Calculated properties

InGa2Al3P6 (Pm)
functional: PBE0@PBE
calculated smallest direct gap: 2.857 eV

KNaNb2O6 (R3)
functional: PBE0@PBE
calculated smallest direct gap: 4.924 eV